Computed values

Task: estimate the rev-vdW-DF2 result for the splitting of adsorbed COH into adsorbed CO and one hydrogen adatom on the silicon-terminated (10-11) plane of hexagonal MoSi2.
Answer: O-H distance in the transition state (breaking bond) 1.31 Å, magnitude of the transition state's imaginary frequency (rigid slab) 1543 cm-1, net Bader charge on the adsorbate in the transition state -0.83 e and zero-point correction to the forward barrier -0.18 eV

Q: What does r²SCAN+rVV10 give for a lone platinum adatom on otherwise adsorbate-free β-Mo2N(001) (unreacted on the surface) (remark: this method missed its lab check; the slab's magnetism may be an artefact)?
A: The binding energy against the free atom (positive if bound) is 6.12 eV.

Task: estimate the PBE0-D3(BJ)/SMD//B3LYP-D4 result for the aqueous cleavage of the Si-Si bond of Si(OH)-Si under the dimer of a nine-atom cage cut from Si(100) and capped with H (a cluster model of silicon) by HF (1 M etchant, 3 more waters treated explicitly, associative channel) (remark: this method missed its lab check).
Answer: Gibbs energy barrier at 25 °C (largest rise from the reactants or any minimum reached first) 78.4 kJ/mol and log10 of the Eyring rate per bond in s⁻¹ (25 °C, 1 mol/L of etchant) -0.9

Q: What does r²SCAN-D4//ωB97X-D3(BJ) give for dissociative ionization of gaseous GaCl2(OCH2CF3) to GaCl2⁺ + OCH2CF3 + 2e⁻ by electron impact (remark: not checked against measurements)?
A: The thermochemical threshold energy at 0 K is 11.84 eV.

Task: estimate the HSE06 ΔSCF on r²SCAN+rVV10 geometries result for a Ru atom (in O3Ru; bonded to 3 O, and to Si of the surface) of reacted RuO4 (split into O2Ru (on Si) and 2 × O (on Si)) on Si(100)-(2×1) slab with one OH at the same end of every dimer in a row and one H at the opposite end (θ = 0.85 nm⁻²) (remark: not checked against measurements; other products may be lower; less sure, as electrons probably drifted into a level that the hole pulls down; less sure for a transition metal in a compound).
Answer: core-level Ru 3d5/2 binding-energy shift (relative to Ru bonded to 4 O in gaseous RuO4) -12.40 eV

Task: estimate the ωB97M(2)//PBE0-D3(BJ) result for the gas-phase reaction Ti(CH2Ph)Cl3 → TiCl3 + CH2Ph.
Answer: bond dissociation enthalpy at 298 K 187.6 kJ/mol

Task: estimate the r²SCAN+rVV10 result for monoclinic ZrO2, space group P21/c (on a (001) polar-phase template at +3% epitaxial strain, each phase in its own minimum-energy orientation).
Answer: density 5.735 g/cm³ and effective polar phonon frequency 342 cm-1

Task: estimate the rev-vdW-DF2 result for monolayer PtSe2 on a polar monolayer of CuInP2Se6 (√3×√3 on 1×1 cells, rotated by 30°, the polar layer strained to fit, the polar layer's dipole towards PtSe2, which lies on its side with the Cu) (remark: not checked against measurements).
Answer: valence band offset (PtSe2's edge minus the polar layer's) 0.008 eV, valence band edge of PtSe2 relative to the vacuum below the polar layer -5.874 eV, conduction band offset (PtSe2's edge minus the polar layer's) 0.196 eV and conduction band edge of PtSe2 relative to the vacuum below the polar layer -4.624 eV